Computed values

formula; space group; system; theory; remark; result
titanium sulfide (Ti5S4); I4/m, No. 87; N replacing S (N(S)), 1 out of 12; DFT (LDA); -; density of states N(E) averaged over approximately EF ± 0.4 eV 0.750 states/eV per atom
Y8GeAs4S3; R-3m, No. 166; -; DFT-PBEsol; -; density of states N(E) averaged over approximately EF ± 0.4 eV 0.242 states/eV per atom
LaAu10Ag2 intermetallic; P-1, No. 2; Cd replacing Au (Cd(Au)) (site 5 of 6), 1 out of 20; HISS; -; density of states N(E) averaged over approximately EF ± 0.4 eV 0.260 states/eV per atom
TaVMoRu intermetallic; P4mm, No. 99; Ti replacing Mo (Ti(Mo)), 1 out of 8; HSE12s; -; density of states N(E) averaged over approximately EF ± 0.4 eV 0.387 states/eV per atom
CoCu6Al3; P3m1; Li substituting for Cu (site 5 of 6), 16.7% Li; DFT (LDA); -; "density of states N(E) averaged over approximately EF ± 0.4 eV 0.454 states/eV per atom; spin polarisation near the Fermi level -28.43 %; total spin magnetic moment of the cell 1.097 Bohr magnetons; largest atomic spin magnetic moment 1.097 Bohr magnetons"
SnAu2InBi intermetallic; P3m1, No. 156; -; DFT-HSE06; -; density of states N(E) averaged over approximately EF ± 0.4 eV 0.341 states/eV per atom
FeGa4Al intermetallic; I4/mcm, No. 140; Cd replacing Al (Cd(Al)), 1 out of 4; DFT-PBEsol; -; "density of states N(E) averaged over approximately EF ± 0.4 eV 0.598 states/eV per atom; spin polarisation near the Fermi level -17.92 %; total spin magnetic moment of the cell 2.21 Bohr magnetons; largest atomic spin magnetic moment 0.758 Bohr magnetons"
Hf4ZrSe8Te2; P3m1, No. 156; -; r²SCAN+D3(BJ); -; density of states N(E) averaged over approximately EF ± 0.4 eV 0.172 states/eV per atom
tantalum niobium carbide (Ta5NbC6); P-3m1, No. 164; neutral Ta on the Nb site (Ta(Nb)), simulation box of 48 atoms; DFT-PBEsol; -; density of states N(E) averaged over approximately EF ± 0.4 eV 0.297 states/eV per atom
Ca2YAg intermetallic; P4mm, No. 99; neutral missing Y atom (v(Y)), simulation box of 32 atoms; DFT-HSE06; -; density of states N(E) averaged over approximately EF ± 0.4 eV 0.790 states/eV per atom
Mg2Pd3Pb intermetallic; C2/m, No. 12; -; SG4; -; density of states N(E) averaged over approximately EF ± 0.4 eV 0.380 states/eV per atom
Ta2W5 intermetallic; R-3m, No. 166; -; DFT-PBEsol; -; density of states N(E) averaged over approximately EF ± 0.4 eV 0.413 states/eV per atom
δ-AuSn; -; Si replacing Au (Si(Au)), 1 out of 16; DFT-PBEsol; -; density of states N(E) averaged over approximately EF ± 0.4 eV 0.359 states/eV per atom
lutetium gallium carbide (LuGaC); P2_1/m, No. 11; -; DFT-PBEsol; -; "density of states N(E) averaged over approximately EF ± 0.4 eV 0.129 states/eV per atom; modulus of rigidity (Hill average) 87.40 GPa; VRH-averaged elastic modulus E 209.7 GPa; polycrystalline Poisson's ratio ν (Hill average) 0.200; polycrystalline P-wave velocity 4.899 km s⁻¹; polycrystalline shear wave velocity 3.001 km s⁻¹"
titanium aluminum carbide (Ti3AlC); Cmcm, No. 63; neutral missing Al atom (v(Al)), simulation box of 30 atoms; MS-PBEl; -; density of states N(E) averaged over approximately EF ± 0.4 eV 0.709 states/eV per atom
Cu2Sn; P4/nmm; As substituting for Sn, 1 in 8; r²SCAN+SOC; -; density of states N(E) averaged over approximately EF ± 0.4 eV 0.304 states/eV per atom
lanthanum nickel germanide (LaNiGe3); I4mm, No. 107; -; optB86b-vdW; -; density of states N(E) averaged over approximately EF ± 0.4 eV 0.286 states/eV per atom
scandium telluride (Sc3Te4); P-1, No. 2; -; DFT-HSE06; -; density of states N(E) averaged over approximately EF ± 0.4 eV 0.367 states/eV per atom
ZrSn3S5BrTe2; Cm, No. 8; near configuration; DFT-r2SCAN; -; density of states N(E) averaged over approximately EF ± 0.4 eV 0.245 states/eV per atom
Ta2Ru3Co3 intermetallic; Pmm2, No. 25; -; optB88-vdW; -; density of states N(E) averaged over approximately EF ± 0.4 eV 1.140 states/eV per atom
ScZr5Zn4; P4/mmm; Hg substituting for Zn (site 1 of 2), 1 in 16; DFT-PBEsol; doubtful: it relaxed to a cell whose proportions differ from the given one's by over 8%; density of states N(E) averaged over approximately EF ± 0.4 eV 0.891 states/eV per atom
HfCu8In3 intermetallic; Cm, No. 8; Ag replacing In (Ag(In)) (next to 12 Cu, 3 Hf and 1 In), 1 out of 9; DFT-r2SCAN; -; density of states N(E) averaged over approximately EF ± 0.4 eV 0.228 states/eV per atom
Ti2IrSi2; C2/m; -; DFT-PBEsol; -; density of states N(E) averaged over approximately EF ± 0.4 eV 0.627 states/eV per atom
HfZrBi intermetallic; Pnma, No. 62; -; DFT-r2SCAN; -; density of states N(E) averaged over approximately EF ± 0.4 eV 0.701 states/eV per atom